Calculated properties

According to WC, substitutional As on the S site (next to 1 Cu and 3 Sc) in YSc4CuS8 (space group R3m, No. 160) (1/16 substitution) (remark: doubtful: it includes the strain energy of another functional's geometry) has a substitution energy of 2.88 eV.
At the HSE06+D3(BJ) level, substitutional Br on the Cl site (2-fold site) in H4CdCN2OCl2 (space group P-1, No. 2) (1/8 substitution) shows a substitution energy of 0.26 eV.
At the r²SCAN level, Ti2NbCN2 (space group I4mm, No. 107) shows a length of lattice vector a of 3.057 Å, a c-axis length of 13.04 Å, a ρ of 6.234 g/cc, a mean distance to the closest neighbouring atom of 2.111 Å and a minimum nearest-neighbour distance of 2.045 Å.
At the GGA-PBEsol level, ordered GaP0.5As0.5 (space group P4/mmm, No. 123) shows a single-crystal elastic constant C33 of 171.5 GPa, a single-crystal elastic constant C44 of 16.95 GPa, a Poisson's ratio from the Hill-averaged bulk and shear moduli of 0.355, a polycrystalline P-wave velocity of 4.712 km/s, a polycrystalline shear wave velocity of 2.231 km/s and a Debye temperature from elastic constants of 287.3 K.
At the GGA-PBEsol level, IrCo2Pt (space group P4/nmm, No. 129) shows a volume per atom of 12.6 Å3/atom.
At the r²SCAN level, TiWSi (space group Pnma, No. 62) shows a length of lattice vector a of 6.713 Å, a unit-cell parameter b of 3.362 Å, a c-axis length of 8.060 Å, a ρ of 9.484 g/cc, a mean distance to the closest neighbouring atom of 2.518 Å and a minimum nearest-neighbour distance of 2.476 Å.
At the HSE level, HfPtNiZn(1 0 0) surface (space group I-4m2, No. 119) (thickness t = 9.9 Å) shows a computed band gap of 0.00 eV.
According to GAM, Sr substituting for Cs in Cs2PdI2Cl4 (space group I4/mmm) (1 in 8) (remark: doubtful: it includes the strain energy of another functional's geometry) has a substitution energy of -0.68 eV.
At the HSE level, Mg2Zn3STe4 (space group R3m) shows a computed direct gap Eg,dir of 2.117 eV.
At the r²SCAN level, K substituting for Sr (12-fold site) in Sr3Pt4Ge2 (space group C2/m) (1 in 9) shows a length of lattice vector a of 11.60 Å, a unit-cell parameter b of 4.290 Å, a c-axis length of 9.108 Å, an average distance from the impurity site to the 12 nearest atoms of 3.462 Å and a relative variation of the volume per atom of 0.680 %.
At the vdW-DF2 level, a neutral Sn-on-Pd antisite defect (site 1 of 3) in Pd4NiCuSn2 (space group Pmmm, No. 47) (32-atom supercell, elemental reference states) (remark: doubtful: it includes the strain energy of another functional's geometry) shows a formation energy E_f of 2.83 eV.
At the r²SCAN level, CuCo2Sn2 (space group Pmma, No. 51) (remark: doubtful) shows a formation energy per atom of 0.04 eV atom⁻¹.
According to HSE06+D3, a free-standing 2D crystal of H2Cd2O3 (space group P-3m1, No. 164) (2 layers thick) has a computed band gap of 2.31 eV.
At the r²SCAN level, Sr3V2O8 (space group C2, No. 5) (remark: doubtful: it includes the strain energy of another functional's geometry) shows a formation energy per atom of -3.15 eV atom⁻¹.
At the LDA level, a neutral missing Sr atom in Sr2CaPd3Sb4 (space group P-4m2, No. 115) (30 atoms per supercell) shows a density of states N(E) averaged over approximately EF ± 0.4 eV of 0.447 states/eV per atom.
According to TASK, Hf3AlC2 MAX phase (space group P63/mmc, No. 194) has a density of states N(E) averaged over approximately EF ± 0.4 eV of 0.205 states/eV per atom.
According to GGA-PBEsol, substitutional Cu on the Ni site in ZrNi2Si2 (space group I4/mmm, No. 139) (1/10 substitution) has a substitution energy of 0.75 eV.
At the HSE level, ScAg5O9 (space group P1, No. 1) (dopants on mutually distant sites) shows a length of lattice vector a of 7.599 Å, a unit-cell parameter b of 7.824 Å, a c-axis length of 8.109 Å and a d_min(Sc–Sc) of 3.781 Å.
At the r²SCAN+rVV10+SOC level, substitutional Ca on the Mg site in MgY2Rh (space group P4/mmm, No. 123) (1/8 substitution) shows a density of states N(E) averaged over approximately EF ± 0.4 eV of 0.721 states/eV per atom.
According to r²SCAN, Ta2Pd4Ag2Hg (space group Cm, No. 8) (remark: doubtful: it includes the strain energy of another functional's geometry) has a Ta2Pd4Hg3–Ta2Pd4Ag3 mixing energy (C2/m endmembers as reference) of -19.60 meV per atom.
According to r²SCAN, Mg4Pd5Au(1 1 0) surface (space group P4/mmm, No. 123) (thickness t = 9.1 Å) has a work function of 4.20 eV.
At the WC level, ordered Hf0.5Ti0.5Te2(1 1 0) surface (space group Imma, No. 74) (thickness t = 8.3 Å) shows a computed band gap of 0.00 eV.
According to GGA-PBEsol, Ir3Co(11-20) surface (space group P-6m2, No. 187) (thickness t = 8.1 Å) has an E_surf of 3.27 J/m².
At the r²SCAN level, Mo substituting for Fe in MnFe2Co3Ni6 (space group P2/m) (1 in 4) shows a density of states N(E) averaged over approximately EF ± 0.4 eV of 0.704 states/eV per atom, a spin polarization near the Fermi level of -36.84 %, a total magnetization of the cell of 31.96 Bohr magnetons and a highest spin magnetic moment among all atomic sites of 3.566 Bohr magnetons.
At the optB88-vdW level, Mg3PdAu5Zn3 (space group Imm2, No. 44) (remark: doubtful: it includes the strain energy of another functional's geometry) shows a MgPd2Zn–MgAu2Zn mixing energy (I4/mmm endmembers as reference) of 0.321 meV per atom.
According to GGA-PBEsol, CsMgTlCl6(11-20) surface (space group P312, No. 149) (thickness t = 13.3 Å) has an E_surf of 0.16 J/m².
At the LDA level, CsTlZn2Sb2(11-20) surface (space group P-3m1, No. 164) (thickness t = 9.0 Å) shows an electron affinity (EA) of 2.89 eV.
According to LDA, substitutional Pb on the In site in ScIn2Hf4N7 (space group C2/m, No. 12) (1/4 substitution) has a density of states N(E) averaged over approximately EF ± 0.4 eV of 0.191 states/eV per atom.
According to HSE, a neutral As vacancy in In4AsSb3 (space group Pm) (32-atom cell) has a computed largest gap near EF of 0.239 eV and a computed electronic gap between occupied and empty levels of 0.000 eV.
At the TASK level, ordered Cd0.25Hg0.5Zn0.25Te (space group R3m, No. 160) shows a computed largest gap near EF of 0.498 eV and a computed electronic gap between occupied and empty levels of 0.498 eV.
According to HISS, ordered CdSe0.5Te0.5(0 1 0) surface (space group Cm, No. 8) (thickness t = 4.5 Å) has a computed band gap of 3.28 eV.
According to MS0, ordered YGa1.5Al1.5(0001) surface (space group R-3m, No. 166) (thickness t = 9.3 Å) has a work function of 3.55 eV.